Crystal & Symmetry & Case & Theory & Result \\
\hline
Mg2HgCd2Au2I12 & P21/m & - & r2SCAN & ΔE_f -0.66 eV/atom \\
Zr3TlTe2 & No. 123 & - & r2SCAN & average volume per atom 26.5 Å³/atom \\
AlInO3 & No. 62 & vacant O site (VO) & the study of a defect (r2SCAN+rVV10, along one configuration coordinate) & defect luminescence FWHM at room temperature 0.67 eV; total Huang-Rhys (HR) factor of the defect centre 23.6 \\
PaSr2N3(010) & No. 70 & - & r2SCAN+rVV10 & ionization potential 2.76 eV \\